DFT results

GaNPSb (Pm), +0.75% uniaxial deformation along [001] by r2SCAN+D4 => N(E) within ~0.2 eV of E$_{F}$ 0.094 states/eV per atom